barium disulfate [P-1, #2] | hybrid DFT (HSE06) | net magnetic moment: 0.00 μB per atom
Tl<sub>2</sub>CsCl<sub>6</sub> [Fd-3m, #227] | HSEsol | net magnetic moment: 0.00 μB per atom
Na2Pt3Si5 [Ibam] | DFT (r2SCAN) | density of Si p states at the Fermi level: 0.201 per eV per atom of any kind
MoKSe<sub>2</sub> [Fd-3m, #227] | DFT (PBE) | formation energy: -0.53 eV per atom